Simulation summary

## Nb2B3 (space group Cmcm, no. 63)
TASK results
remark: not checked against measurements
a-axis ρ₀λ figure of merit in the constant-mean-free-path approximation: 10.9 ×10⁻¹⁶ Ω m²
product of bulk resistivity and electron mean free path for current along b, with constant mean free path: 14.4 ×10⁻¹⁶ Ω m²
ρ₀λ product along c (constant mean free path approximation): 8.62 ×10⁻¹⁶ Ω m²
direction-averaged ρ₀λ product (constant mean free path approximation): 10.8 ×10⁻¹⁶ Ω m²

## LaPd2Ga2 (space group P4/nmm, no. 129), after r2SCAN structural relaxation
r2SCAN+SOC results
remark: a lower, magnetic state may exist
a-axis ρ₀λ figure of merit in the constant-mean-free-path approximation: 10.0 ×10⁻¹⁶ Ω m²
ρ₀λ product along c (constant mean free path approximation): 34.2 ×10⁻¹⁶ Ω m²
ρλ (constant λ, from direction-averaged σ): 13.1 ×10⁻¹⁶ Ω m²

## TaCoSi (space group Pnma, no. 62), relaxed using the r2SCAN functional, b the shortest axis and c the longest
LAK results
a-axis ρ₀λ figure of merit in the constant-mean-free-path approximation: 74.0 ×10⁻¹⁶ Ω m²
product of bulk resistivity and electron mean free path for current along b, with constant mean free path: 39.0 ×10⁻¹⁶ Ω m²
ρ₀λ product along c (constant mean free path approximation): 56.0 ×10⁻¹⁶ Ω m²
ρλ (constant λ, from direction-averaged σ): 52.6 ×10⁻¹⁶ Ω m²

## TlCu2Te2 (space group I4/mmm, no. 139), after r2SCAN structural relaxation
r2SCAN+SOC results
a-axis ρ₀λ figure of merit in the constant-mean-free-path approximation: 18.9 ×10⁻¹⁶ Ω m²
ρ₀λ product along c (constant mean free path approximation): 103 ×10⁻¹⁶ Ω m²
ρλ (constant λ, from direction-averaged σ): 25.9 ×10⁻¹⁶ Ω m²

## Zr2SbP (space group P63/mmc), r2SCAN structure
HSE06 results
a-axis ρ₀λ figure of merit in the constant-mean-free-path approximation: 36.2 ×10⁻¹⁶ Ω m²
ρ₀λ product along c (constant mean free path approximation): 48.5 ×10⁻¹⁶ Ω m²
ρλ (constant λ, from direction-averaged σ): 39.6 ×10⁻¹⁶ Ω m²

## Ba3Sn5 (space group Cmcm, no. 63), relaxed using the r2SCAN functional, b the shortest axis and c the longest
r2SCAN+SOC results
a-axis ρ₀λ figure of merit in the constant-mean-free-path approximation: 51.0 ×10⁻¹⁶ Ω m²
product of bulk resistivity and electron mean free path for current along b, with constant mean free path: 38.9 ×10⁻¹⁶ Ω m²
ρ₀λ product along c (constant mean free path approximation): 39.4 ×10⁻¹⁶ Ω m²
ρλ (constant λ, from direction-averaged σ): 42.4 ×10⁻¹⁶ Ω m²

## Zr2Al3 (space group Fdd2, no. 43), r2SCAN-relaxed structure, c < a < b
r²SCAN results
a-axis ρ₀λ figure of merit in the constant-mean-free-path approximation: 22.1 ×10⁻¹⁶ Ω m²
product of bulk resistivity and electron mean free path for current along b, with constant mean free path: 28.5 ×10⁻¹⁶ Ω m²
ρ₀λ product along c (constant mean free path approximation): 14.0 ×10⁻¹⁶ Ω m²
ρλ (constant λ, from direction-averaged σ): 19.8 ×10⁻¹⁶ Ω m²

## hcp Ca (space group P63/mmc), r2SCAN structure
HSE06 results
a-axis ρ₀λ figure of merit in the constant-mean-free-path approximation: 15.1 ×10⁻¹⁶ Ω m²
ρ₀λ product along c (constant mean free path approximation): 13.1 ×10⁻¹⁶ Ω m²
ρλ (constant λ, from direction-averaged σ): 14.4 ×10⁻¹⁶ Ω m²

## La2MgNi2 (space group P4/mbm), r2SCAN structure
r2SCAN+SOC results
a-axis ρ₀λ figure of merit in the constant-mean-free-path approximation: 20.2 ×10⁻¹⁶ Ω m²
ρ₀λ product along c (constant mean free path approximation): 14.1 ×10⁻¹⁶ Ω m²
ρλ (constant λ, from direction-averaged σ): 17.7 ×10⁻¹⁶ Ω m²

## Li2La2Si3 (space group Cmcm), r2SCAN structure, axes a < c < b
r2SCAN+SOC results
a-axis ρ₀λ figure of merit in the constant-mean-free-path approximation: 69.3 ×10⁻¹⁶ Ω m²
product of bulk resistivity and electron mean free path for current along b, with constant mean free path: 164 ×10⁻¹⁶ Ω m²
ρ₀λ product along c (constant mean free path approximation): 67.2 ×10⁻¹⁶ Ω m²
ρλ (constant λ, from direction-averaged σ): 84.7 ×10⁻¹⁶ Ω m²

## L21 Pd2ScAl, after r2SCAN structural relaxation
HSE06 results
remark: the lattice has imaginary phonons at 295 K in one or more functionals
product of bulk resistivity and electron mean free path, ρ₀λ, for constant mean free path: 9.51 ×10⁻¹⁶ Ω m²

## AlB2-type MgB2, after r2SCAN structural relaxation
PBEsol results
a-axis ρ₀λ figure of merit in the constant-mean-free-path approximation: 8.39 ×10⁻¹⁶ Ω m²
ρ₀λ product along c (constant mean free path approximation): 10.6 ×10⁻¹⁶ Ω m²
ρλ (constant λ, from direction-averaged σ): 9.01 ×10⁻¹⁶ Ω m²

## ZrPtAl (space group P-62c, no. 190), after r2SCAN structural relaxation
LAK results
a-axis ρ₀λ figure of merit in the constant-mean-free-path approximation: 43.6 ×10⁻¹⁶ Ω m²
ρ₀λ product along c (constant mean free path approximation): 13.0 ×10⁻¹⁶ Ω m²
ρλ (constant λ, from direction-averaged σ): 24.4 ×10⁻¹⁶ Ω m²

## LuNi4P2 (space group P4_2/mnm, no. 136), after r2SCAN structural relaxation
r²SCAN results
a-axis ρ₀λ figure of merit in the constant-mean-free-path approximation: 19.3 ×10⁻¹⁶ Ω m²
ρ₀λ product along c (constant mean free path approximation): 12.8 ×10⁻¹⁶ Ω m²
ρλ (constant λ, from direction-averaged σ): 16.5 ×10⁻¹⁶ Ω m²

## YSi2 (space group P6/mmm), r2SCAN structure
LAK results
remark: the lattice has imaginary phonons at 295 K in one or more functionals
a-axis ρ₀λ figure of merit in the constant-mean-free-path approximation: 6.80 ×10⁻¹⁶ Ω m²
ρ₀λ product along c (constant mean free path approximation): 13.0 ×10⁻¹⁶ Ω m²
ρλ (constant λ, from direction-averaged σ): 8.09 ×10⁻¹⁶ Ω m²

## gamma-Nb4N3 (space group I4/mmm), r2SCAN structure
PBEsol results
a-axis ρ₀λ figure of merit in the constant-mean-free-path approximation: 9.48 ×10⁻¹⁶ Ω m²
ρ₀λ product along c (constant mean free path approximation): 12.5 ×10⁻¹⁶ Ω m²
ρλ (constant λ, from direction-averaged σ): 10.3 ×10⁻¹⁶ Ω m²

## ZrRhSn (space group P-62m, no. 189), after r2SCAN structural relaxation
r2SCAN+SOC results
a-axis ρ₀λ figure of merit in the constant-mean-free-path approximation: 242 ×10⁻¹⁶ Ω m²
ρ₀λ product along c (constant mean free path approximation): 12.9 ×10⁻¹⁶ Ω m²
ρλ (constant λ, from direction-averaged σ): 35.0 ×10⁻¹⁶ Ω m²

## LaPd2Ga3 (space group P6/mmm, no. 191), after r2SCAN structural relaxation
r²SCAN results
a-axis ρ₀λ figure of merit in the constant-mean-free-path approximation: 10.8 ×10⁻¹⁶ Ω m²
ρ₀λ product along c (constant mean free path approximation): 16.8 ×10⁻¹⁶ Ω m²
ρλ (constant λ, from direction-averaged σ): 12.3 ×10⁻¹⁶ Ω m²

## MgGa2 (space group Pbam, no. 55), r2SCAN-relaxed structure, c < a < b
HSE06 results
a-axis ρ₀λ figure of merit in the constant-mean-free-path approximation: 18.5 ×10⁻¹⁶ Ω m²
product of bulk resistivity and electron mean free path for current along b, with constant mean free path: 32.4 ×10⁻¹⁶ Ω m²
ρ₀λ product along c (constant mean free path approximation): 11.7 ×10⁻¹⁶ Ω m²
ρλ (constant λ, from direction-averaged σ): 17.6 ×10⁻¹⁶ Ω m²

## YMgZn (space group P-62m, no. 189), after r2SCAN structural relaxation
r2SCAN+SOC results
a-axis ρ₀λ figure of merit in the constant-mean-free-path approximation: 27.4 ×10⁻¹⁶ Ω m²
ρ₀λ product along c (constant mean free path approximation): 9.28 ×10⁻¹⁶ Ω m²
ρλ (constant λ, from direction-averaged σ): 16.6 ×10⁻¹⁶ Ω m²

## SrPtIn2 (space group Cmcm, no. 63), r2SCAN-optimized geometry with lattice parameters a < c < b
r²SCAN results
a-axis ρ₀λ figure of merit in the constant-mean-free-path approximation: 19.1 ×10⁻¹⁶ Ω m²
product of bulk resistivity and electron mean free path for current along b, with constant mean free path: 26.8 ×10⁻¹⁶ Ω m²
ρ₀λ product along c (constant mean free path approximation): 14.2 ×10⁻¹⁶ Ω m²
ρλ (constant λ, from direction-averaged σ): 18.7 ×10⁻¹⁶ Ω m²

## NiTe (space group R-3m), r2SCAN structure
r²SCAN results
remark: without dispersion, so weakly bound layers or chains may lie too far apart
a-axis ρ₀λ figure of merit in the constant-mean-free-path approximation: 10.2 ×10⁻¹⁶ Ω m²
ρ₀λ product along c (constant mean free path approximation): 15.7 ×10⁻¹⁶ Ω m²
ρλ (constant λ, from direction-averaged σ): 11.6 ×10⁻¹⁶ Ω m²

## Zr5Al4 (space group P6_3/mcm, no. 193), after r2SCAN structural relaxation
HSE06 results
a-axis ρ₀λ figure of merit in the constant-mean-free-path approximation: 29.7 ×10⁻¹⁶ Ω m²
ρ₀λ product along c (constant mean free path approximation): 12.8 ×10⁻¹⁶ Ω m²
ρλ (constant λ, from direction-averaged σ): 20.6 ×10⁻¹⁶ Ω m²

## Li2BaMg2Ge2 (space group R-3m, no. 166), after r2SCAN structural relaxation
HSE06 results
remark: its Fermi surface is small, so slight doping could change this greatly
a-axis ρ₀λ figure of merit in the constant-mean-free-path approximation: 723 ×10⁻¹⁶ Ω m²
ρ₀λ product along c (constant mean free path approximation): 781 ×10⁻¹⁶ Ω m²
ρλ (constant λ, from direction-averaged σ): 741 ×10⁻¹⁶ Ω m²

## ScPtIn (space group P-62m, no. 189), after r2SCAN structural relaxation
HSE06 results
a-axis ρ₀λ figure of merit in the constant-mean-free-path approximation: 21.0 ×10⁻¹⁶ Ω m²
ρ₀λ product along c (constant mean free path approximation): 9.23 ×10⁻¹⁶ Ω m²
ρλ (constant λ, from direction-averaged σ): 14.7 ×10⁻¹⁶ Ω m²

## BaZn2 (space group C2/c), r2SCAN structure, axes c < b < a
r2SCAN+SOC results
remark: in the main functional it relaxed into a higher symmetry
ρλ (constant λ, from direction-averaged σ): 21.9 ×10⁻¹⁶ Ω m²

## Au2Ga (space group Cmc2_1, no. 36), r2SCAN-optimized geometry with lattice parameters a < c < b
r2SCAN+SOC results
a-axis ρ₀λ figure of merit in the constant-mean-free-path approximation: 23.1 ×10⁻¹⁶ Ω m²
product of bulk resistivity and electron mean free path for current along b, with constant mean free path: 25.9 ×10⁻¹⁶ Ω m²
ρ₀λ product along c (constant mean free path approximation): 29.6 ×10⁻¹⁶ Ω m²
ρλ (constant λ, from direction-averaged σ): 25.9 ×10⁻¹⁶ Ω m²

## BiPd2O4 (space group P-1, no. 2), r2SCAN-relaxed structure, a < b < c
PBEsol results
remark: it has a gap, or nearly one, in some functional, so may be no metal
ρλ (constant λ, from direction-averaged σ): 48.0 ×10⁻¹⁶ Ω m²

## Pt5ZnP (space group P4/mmm, no. 123), after r2SCAN structural relaxation
LAK results
a-axis ρ₀λ figure of merit in the constant-mean-free-path approximation: 15.0 ×10⁻¹⁶ Ω m²
ρ₀λ product along c (constant mean free path approximation): 14.5 ×10⁻¹⁶ Ω m²
ρλ (constant λ, from direction-averaged σ): 14.9 ×10⁻¹⁶ Ω m²

## TiPt8 (space group I4/mmm, no. 139), after r2SCAN structural relaxation
PBEsol results
a-axis ρ₀λ figure of merit in the constant-mean-free-path approximation: 7.77 ×10⁻¹⁶ Ω m²
ρ₀λ product along c (constant mean free path approximation): 6.90 ×10⁻¹⁶ Ω m²
ρλ (constant λ, from direction-averaged σ): 7.46 ×10⁻¹⁶ Ω m²

## InTaS2 (space group P-6m2), r2SCAN structure
LAK results
a-axis ρ₀λ figure of merit in the constant-mean-free-path approximation: 16.8 ×10⁻¹⁶ Ω m²
ρ₀λ product along c (constant mean free path approximation): 39.2 ×10⁻¹⁶ Ω m²
ρλ (constant λ, from direction-averaged σ): 20.7 ×10⁻¹⁶ Ω m²

## ScCoB4 (space group Pbam, no. 55), r2SCAN-relaxed structure, c < a < b
HSE06 results
a-axis ρ₀λ figure of merit in the constant-mean-free-path approximation: 15.8 ×10⁻¹⁶ Ω m²
product of bulk resistivity and electron mean free path for current along b, with constant mean free path: 18.1 ×10⁻¹⁶ Ω m²
ρ₀λ product along c (constant mean free path approximation): 19.2 ×10⁻¹⁶ Ω m²
ρλ (constant λ, from direction-averaged σ): 17.6 ×10⁻¹⁶ Ω m²